First-principles data

[GAM] ilmenite-type GeO3Zn in R-3, Nb at the Ge position, Nb doping level: 7.14%: total spin magnetic moment of the cell = 0.924 Bohr magnetons, maximum local spin moment = 0.661 Bohr magnetons
[DFT-PBEsol] KAsSe2 in Cc, I substituting for Se (site 2 of 4), 1 in 16: total spin magnetic moment of the cell = 1.002 Bohr magnetons, maximum local spin moment = 0.199 Bohr magnetons
[DD-r2SCANH] Cs3RbK2Sb2 in P3m1, Ca substituting for K (site 1 of 2), 1 in 8 (remark: doubtful): total spin magnetic moment of the cell = 1 Bohr magnetons
[AK13] FeSi-type RuSi in P213, Rh substituting for Ru, 1 in 16 (remark: doubtful: the moment doesn't fit the electron count, so bands are partly filled on this k-mesh): total spin magnetic moment of the cell = 0.530 Bohr magnetons, maximum local spin moment = 0.103 Bohr magnetons
[optB88-vdW] Ge2S3Se in Cm, P substituting for S (site 2 of 3), 5.56% P: total spin magnetic moment of the cell = 1 Bohr magnetons, maximum local spin moment = 0.330 Bohr magnetons
[DFT-HSE06] AlBiO3 in P4mm, Cd at the Al position, substitution level 1/8 (remark: doubtful): total spin magnetic moment of the cell = 0.000 Bohr magnetons, maximum local spin moment = 0.000 Bohr magnetons
[DFT-r2SCAN] FeIr7 in I4/mmm, Mn at the Fe position, substitution level 1/4 (remark: doubtful): total spin magnetic moment of the cell = 0.596 Bohr magnetons
[r2SCAN+D4] B2S4Sr in Cc, Bi at the S position (site 2 of 4), substitution level 1/24: total spin magnetic moment of the cell = 1 Bohr magnetons